{"compound": "amorphous Al2O3 with 7.2 OH per nm²", "system": "reaction O-H* + MoO2Cl2 → O-MoO2Cl* + HCl at a full inhibitor layer of butylamine (bound by BuNH2 + OH* → C4H10N* + H2O; 3.6 per nm²), 1.11 nm² cell", "method": "r²SCAN+rVV10", "remark": "not checked against measurements; an unconfirmed saddle; one patch of a glass that a learned potential made; the slab has a lower form", "transition-state level, with the zero of energy at the separated reactants [eV]": -0.30, "activation energy from the adsorbed state [eV]": 0.67}
{"compound": "bare Mo(110)", "system": "reaction MoO2Cl2 → MoO2Cl2* (between the inhibitors) at a full inhibitor layer of ethanethiol (bound by EtSH → C2H5S* + ½ H2; 5.9 per nm²), less one molecule per cell,, 1.54 nm² cell", "method": "r²SCAN+rVV10", "remark": "not checked against measurements; the top may be a constrained point on the way into the layer", "transition-state level, with the zero of energy at the separated reactants [eV]": -1.24}